First-principles data

According to rev-vdW-DF2, an ultrathin sheet of As1 S4 Y1 (space group P-1, No. 2) (2-layer) has a calculated E_g^dir of 1.252 eV. According to GGA-PBEsol, Co(Ni) (site 1 of 2) in Ba1 Ni4 O8 (space group R-3m, No. 166) (Co doping level: 6.25%) has a cell parameter a of 5.651 Å, a c of 18.51 Å, an average distance from the dopant site to its 6 nearest neighbors of 1.875 Å and a change in cell volume per atom of -0.477 %. According to r²SCAN, the (001) facet of Pt8 Sn1 (space group I4/mmm, No. 139) (d_slab = 4.0 Å) has an electron work function of 5.48 eV. According to PET-OMAD-S (machine-learned potential), Hf3IrAu2Al3 (space group P-62m) has a Hill shear modulus of 62.56 GPa, a Young's modulus E in the Hill approximation of 164.3 GPa, a c11 of 214.3 GPa, a c12 of 92.58 GPa, a c13 of 126.0 GPa and a c33 of 204.0 GPa. According to r2SCAN+rVV10, ordered Sn1.5Ge1.5Cl8 (space group P1, No. 1) has an average electron effective mass of 1.64 m₀. At the vdW-DF-cx level, Na4UO5 (space group I4/m) shows a calculated energy band gap of 2.25 eV. According to HSE06, neutral B(i) in Au1 In4 Pd1 (space group P4/mmm, No. 123) (24-atom supercell, referenced to the pure elements) (remark: doubtful: it includes the strain energy of another functional's geometry) has an E_f of 2.96 eV. According to r2SCAN+SOC, neutral Hf(Nb) (site 2 of 5) in Hf1 Nb11 (space group C2/m, No. 12) (periodic cell with 36 atoms) has a DOS within ~0.4 eV of E_F of 1.339 states/eV per atom.